Computed values

DFT-PBEsol run on α-cristobalite SiO₂(101) surface with 4.9 single silanol groups per nm², band of the C-H stretch of CH2 bonded to C and N (the 2nd highest in wavenumber of 3 such; one mode per cell) at the reacting site after the step O-H* + SiMe3(NC4H8) → O-SiMe2(NC4H8)* + CH4, 1.6 nm² supercell (remark: not checked against measurements; the product may have lower forms; rough, from few k-points) finished: IR band intensity per simulation cell (sum over both field directions parallel to the surface) = 13 km/mol